| Compound | Space group | Method | ΔHf [eV/atom] |
|---|---|---|---|
| Ti₉Hg₃CN₂ | P-3m1 | HSE06 hybrid DFT | -0.82 |
| RbGdTe2 | R-3m | PET-OMat-S (machine-learned potential) | -1.42 |